Computed values

According to RPBE, a nanosheet of W<sub>2</sub>Se<sub>3</sub>Te (remark: doubtful) has an E<sub>vac</sub> − E<sub>VBM</sub> of 4.61 eV. At the revPBE+SOC level, a nanosheet of germanium monosulfide shows an E<sub>vac</sub> − E<sub>VBM</sub> of 5.04 eV. At the r2SCAN level, a nanosheet of Ge<sub>2</sub>PBr (-1.2% biaxial strain in its plane) shows an E<sub>vac</sub> − E<sub>VBM</sub> of 5.67 eV. According to LDA, a nanosheet of WMoS<sub>4</sub> has an E<sub>vac</sub> − E<sub>VBM</sub> of 6.06 eV. At the PBE level, a nanosheet of In<sub>2</sub>SeS (remark: doubtful) shows an E<sub>vac</sub> − E<sub>VBM</sub> of 6.23 eV. According to PBE, a sheet of WS2 has an E<sub>vac</sub> − E<sub>VBM</sub> of 5.72 eV. At the r2SCAN level, a nanosheet of platinum diselenide shows an E<sub>vac</sub> − E<sub>VBM</sub> of 5.96 eV. At the PBEsol level, a nanosheet of Hf<sub>4</sub>SSe<sub>7</sub> shows an E<sub>vac</sub> − E<sub>VBM</sub> of 5.65 eV. At the PBE level, a nanosheet of HfZrSiGeTe<sub>8</sub> (+1% uniaxial strain along a shortest lattice vector) shows an E<sub>vac</sub> − E<sub>VBM</sub> of 4.80 eV. At the LDA level, a nanosheet of Hf<sub>4</sub>SnSe<sub>10</sub> shows an E<sub>vac</sub> − E<sub>VBM</sub> of 5.74 eV. At the PW91 level, a nanosheet of SnPtS<sub>2</sub>Se<sub>2</sub> (+1.6% biaxial strain in its plane) shows an E<sub>vac</sub> − E<sub>VBM</sub> of 5.66 eV. At the PBE level, a nanosheet of PbCdBr<sub>4</sub> (+0.5% biaxial strain in its plane) shows an E<sub>vac</sub> − E<sub>VBM</sub> of 6.80 eV. According to PBE, a nanosheet of W<sub>2</sub>MoS<sub>6</sub> (+2.4% uniaxial strain along a shortest lattice vector) has an E<sub>vac</sub> − E<sub>VBM</sub> of 5.79 eV. According to HSEsol, a nanosheet of Bi<sub>2</sub>ScIn<sub>3</sub>Sb<sub>2</sub>Te<sub>12</sub> (+3% biaxial strain in its plane) has an E<sub>vac</sub> − E<sub>VBM</sub> of 5.63 eV. At the HSE06@PBE level, a sheet of Sn2S3Se (+1% biaxial strain in its plane) (remark: doubtful) shows an E<sub>vac</sub> − E<sub>VBM</sub> of 6.81 eV. According to optB88-vdW, a nanosheet of Pb<sub>3</sub>Ge<sub>5</sub>S<sub>3</sub>Se<sub>5</sub> (remark: doubtful) has an E<sub>vac</sub> − E<sub>VBM</sub> of 5.33 eV. At the BLYP level, a sheet of Sb2S3 (+1.6% uniaxial strain along a shortest lattice vector, other dimensions held) shows an E<sub>vac</sub> − E<sub>VBM</sub> of 5.76 eV. At the r2SCAN level, a nanosheet of chromium oxybromide shows an E<sub>vac</sub> − E<sub>VBM</sub> of 6.03 eV. At the PBEsol level, a nanosheet of PtSSe (+0.8% biaxial strain in its plane) (remark: doubtful) shows an E<sub>vac</sub> − E<sub>VBM</sub> of 5.62 eV. According to r2SCAN, a nanosheet of aluminum monoselenide (+0.75% uniaxial strain along a shortest lattice vector) has an E<sub>vac</sub> − E<sub>VBM</sub> of 5.30 eV. At the r2SCAN+D4 level, a nanosheet of InSb<sub>3</sub>Se<sub>6</sub> (remark: doubtful) shows an E<sub>vac</sub> − E<sub>VBM</sub> of 5.35 eV. At the RPBE level, a nanosheet of Zn<sub>2</sub>In<sub>2</sub>O<sub>5</sub> shows an E<sub>vac</sub> − E<sub>VBM</sub> of 7.96 eV. At the SCAN level, a nanosheet of Sc<sub>4</sub>S<sub>3</sub>Se<sub>3</sub> shows an E<sub>vac</sub> − E<sub>VBM</sub> of 6.90 eV. According to LDA, a sheet of WMoSe4 (+3% biaxial strain in its plane) has an E<sub>vac</sub> − E<sub>VBM</sub> of 5.62 eV. According to PW91, a nanosheet of HfSSe (+1.6% biaxial strain in its plane) (remark: doubtful) has an E<sub>vac</sub> − E<sub>VBM</sub> of 6.04 eV. At the PBE+SOC level, a sheet of SbNbC2 (+2.4% uniaxial strain in its plane, at right angles to a shortest lattice vector, other dimensions held) (remark: doubtful) shows an E<sub>vac</sub> − E<sub>VBM</sub> of 5.69 eV. At the rev-vdW-DF2 level, a nanosheet of Ge<sub>2</sub>SSe (+1% biaxial strain in its plane) shows an E<sub>vac</sub> − E<sub>VBM</sub> of 4.90 eV. According to revPBE, a nanosheet of Sn<sub>3</sub>SSe<sub>5</sub> (remark: doubtful) has an E<sub>vac</sub> − E<sub>VBM</sub> of 5.83 eV. At the r2SCAN level, a nanosheet of Bi<sub>2</sub>OSe<sub>2</sub> shows an E<sub>vac</sub> − E<sub>VBM</sub> of 5.29 eV. According to PBEsol, a nanosheet of W<sub>2</sub>Mo<sub>2</sub>Se<sub>3</sub>STe<sub>4</sub> (+1.5% biaxial strain in its plane) (remark: doubtful) has an E<sub>vac</sub> − E<sub>VBM</sub> of 5.48 eV. According to HSE06@PBE, a nanosheet of Ga<sub>2</sub>SeS (remark: doubtful) has an E<sub>vac</sub> − E<sub>VBM</sub> of 6.64 eV. According to PBE+D3(BJ), a sheet of SnSSe (+4.8% biaxial strain in its plane) (remark: doubtful) has an E<sub>vac</sub> − E<sub>VBM</sub> of 6.43 eV.